Simulation summary

Calculations on Ag on Si's site in 3C-SiC (space group F-43m) (3C polytype, charge 0, spin 3/2, about Td symmetry, nucleus: C with 4 Si at 1.88 to 1.89 Å, 4.78 Å from the atom with the most spin, mean of 12 alike) with r²SCAN on HSE06 geometries (remark: in a test radical the isotropic part was over 25% off the all-electron value) yield an A_iso(¹³C) of 5.82 MHz and a b(¹³C) (where A∥ = a + 2b) of 1.50 MHz.
With HSE06, we obtain for the complex formed by a monovacancy and oxygen at a substitutional site (V_C–O_C) in cubic diamond (carbon) (charge +1, spin 1/2, about Cs symmetry, nucleus: C with 3 C at 1.49 to 1.51 Å, with the most spin, mean of 2 alike) (remark: may be spin-contaminated) an A_iso(¹³C) of 203 MHz, a b(¹³C) (where A∥ = a + 2b) of 62.2 MHz, an integrated spin magnetization in the atom's Voronoi volume of 0.594 electrons, a N_s↑ − N_s↓ in the atom's PAW sphere of 0.039 electrons and a spin-up minus spin-down p occupation in the atom's PAW sphere of 0.344 electrons.